rutile SnO2 (P42/mnm), -2% biaxial strain in the (001) plane by PBEsol+D3 (remark: without LO-TO splitting) → highest Γ-point phonon frequency 769 cm⁻¹; vs lab value: unstrained SnO2 (rutile, P42/mnm): highest zone-centre phonon = 782 cm⁻¹ (single crystal, B2g, Raman active)